Calculated properties

Crystal	Space group	Case	Theory	Result
KCsS2	Imm2	-	PBEsol	G_VRH 4.27 GPa; Young's modulus (Voigt–Reuss–Hill average) 11.66 GPa; νH 0.365; polycrystalline P-wave velocity 2.748 km/s; shear sound speed (polycrystalline) 1.267 km/s
In2ScYN4	R3m	-1% [0001] uniaxial strain	r2SCAN	strain energy 1.397 meV/atom; tension-positive uniaxial stress -3.208 GPa